Task: estimate the GAM result for a neutral Br interstitial (Br_i) in CsMgBr3 (P6_3/mmc, #194) (30-atom cell, from the pure elements).
Answer: energy of formation 1.11 eV

Task: estimate the r²SCAN result for a neutral Ni antisite on the Cu site (NiCu) in TiNi2Cu (P4/mmm, #123) (32-atom cell, from the pure elements).
Answer: energy of formation -0.03 eV

Q: What does MS-PBEl give for a neutral Te-on-Ge antisite in Ag2GeTe3 (Cm) (30-atom cell, from the pure elements) (remark: doubtful: it includes the strain energy of another functional's geometry)?
A: The energy of formation is 0.91 eV.

Q: What does AM05 give for a neutral Ag-on-Au antisite in AuAg2Sn (P4/mmm) (32-atom cell, from the pure elements) (remark: doubtful: it includes the strain energy of another functional's geometry)?
A: The energy of formation is 0.16 eV.